Computed values

1. Ir(111), with a quarter layer of O in fcc hollows (2×2), band of the bend of CH bonded to two C, Ir and Pt (the 3rd highest in wavenumber of 4 such; one mode per cell) at the reacting site after the step Pt(MeCp)Me3 → C9H15Pt* + H* (Pt(MeCp)Me3 dissociates at a C-H bond of the ring's methyl), A_cell = 1.0 nm²: r2SCAN+rVV10 (remark: not checked against measurements; the product may have lower forms) infrared intensity I⊥ (per cell, field perpendicular to the surface plane) 4.3 km/mol
2. amorphous Ga-Zn oxide (Ga:Zn = 1:5), H atom (of a hydroxyl; nearest O at 0.969 and 2.77 Å; its O has Ga at 1.93 Å (which has 4 O), Zn at 2.07 Å (4 O), Zn at 2.31 Å (5 O)) at interstitial H (charge +1; as a hydroxyl; nearest metals Ga at 2.5 Å, Zn at 2.6 Å, Zn at 2.9 Å, Zn at 2.9 Å and Zn at 3.0 Å): DFT-r2SCAN (remark: such values missed their lab check, which had only other elements; a learned potential made the glass) ²H quadrupole coupling C_Q (eQV_zz/h) 0.294 MHz, asymmetry parameter η of the electric field gradient tensor 0.04
3. Si0.5Ge0.5(100)(2×1) surface with one hydrogen atom bonded to each end of every dimer, B atom (bonded to 4 H, and to Si of the surface) of intact adsorbed BH3, θ = 0.82 nm⁻²: PBEsol ΔSCF on r2SCAN+rVV10 geometries (remark: its lab check passed, but had no case like this; one random arrangement of the alloy) B 1s core-level binding energy (CLBE, from the surface's pre-adsorption vacuum level, aligned to one measured peak) 193.13 eV
4. cyclo[CH2CH2CH2CH2CH2](ads) on NiAl(100), Al-terminated: RPBE//rev-vdW-DF2 (remark: the same calculation in rev-vdW-DF2 missed its lab check) energy of adsorption (negative = exothermic) 0.18 eV, formation energy relative to CH4(g) and H2(g) 4.29 eV